layered hexagonal ScN, starting from the P63/mmc structure; PBEsol; ΔHf -1.9 eV/atom; vs experiment: ScN (Fm-3m): formation enthalpy -75 kcal/mol (298 K)